DFT results

We ran LAK on r2SCAN geometries on a Ga atom (bonded to 4 O; 3.85 Å from the defect) at an O vacancy (charge 0; the missing O was bonded to 2 In and 1 Zn; nearest metals Zn at 1.6 Å, In at 1.9 Å, In at 1.9 Å, Ga at 3.3 Å and Zn at 3.6 Å) in amorphous InGaZnO4 (cooled at 3 K/ps) (remark: such values missed their lab check; a learned potential made the glass) and found that its ⁷¹Ga quadrupolar coupling constant C_Q is -26.8 MHz.